orthorhombic CsBaI3 in Cmcm, no. 63
functional: an estimate of Eu²⁺'s light (r2SCAN+U ΔSCF and a learned potential's force constants, scaled to measurement)
estimated energy of the Eu(II) 5d → 4f emission transition: 2.76 eV

orthorhombic BaCaSiO4 in Pnma, no. 62
functional: an estimate of Eu²⁺'s light (r2SCAN+U ΔSCF and a learned potential's force constants, scaled to measurement)
estimated energy of the Eu(II) 5d → 4f emission transition: 2.62 eV